Computed values

intermetallic IrRu₂Fe₆Ni₃ [Cmmm]
functional: SevenNet-l3i5 (machine-learned potential)
remark: doubtful: the cell and its end members may not have kept one structure
mixing energy relative to RuFe₂Ni and IrFe₂Ni in the P4/mmm structure: -12.58 meV atom⁻¹